Simulation summary

| compound | space group | theory | volume per atom [Å3/atom] |
|---|---|---|---|
| hexagonal YBa$_{3}$N$_{3}$ | P6$_{3}$/mmc | r²SCAN | 27 |
| hexagonal Al$_{5}$CrTa$_{12}$C$_{6}$ | P$\bar{6}$2m | GGA-PBEsol | 14 |
| tetragonal FeSi$_{3}$ | P4/nmm | r²SCAN | 14 |
| rhombohedral Fe$_{2}$MnNi$_{6}$Si$_{3}$O$_{16}$ | R3m | r²SCAN | 10 |